DFT results

Within DD-r2SCAN, the point defect Au_{Mg} in magnesium oxide (MgO) (No. 225) (net spin 1 μB at charge +2 and 2 μB at charge +1) (remark: the spin is unsure; a lower electronic state was found; such barriers missed their lab check, and real ones can be far lower) is found to have an Eb (Marcus), hole capture, q = +1 of 0.04 eV.
Within DD-r2SCAN, the point defect C_{O} in hexagonal lanthana (No. 164) (net spin 0 μB at charge +6 and 1 μB at charge +5, in a metastable form at charge +5) (remark: it has rearranged away from the named sites; one charge is never the lowest (negative U); an unsure charge correction; one vibration describes it poorly; the host also self-traps holes; such barriers missed their lab check, and real ones can be far lower) is found to have an Eb (Marcus), hole capture, q = +5 of 1.10 eV.